According to HSE06+D3, Y2GeI2 in #166 has a calculated bandgap of 0.50 eV.
According to HSE06+D3, YBr3 in #148 has a calculated bandgap of 4.86 eV.
According to r2SCAN, NbCsO2F2 in #38 has a calculated bandgap of 2.97 eV.
According to PBE0, CsHBr2 in Immm has a calculated bandgap of 6.26 eV.
According to HSE06, LiBC in P63/mmc has a calculated bandgap of 1.60 eV.
At the r2SCAN level, AlGa2Re in #136 shows a calculated bandgap of 0.00 eV.
According to rev-vdW-DF2, 1T-Sc2CCl2 has a calculated bandgap of 0.80 eV.
According to r2SCAN+rVV10, BiBa in #221 has a calculated bandgap of 0.00 eV.
At the r2SCAN level, ReNaO3 in #221 shows a calculated bandgap of 0.00 eV.
At the vdW-DF-cx level, ZnCaSi2 in #63 shows a calculated bandgap of 0.00 eV.
At the HSE06 level, Al2K2Sb2O7 in #164 shows a calculated bandgap of 4.52 eV.
According to r2SCAN, ZnAu2Ti in #225 has a calculated bandgap of 0.00 eV.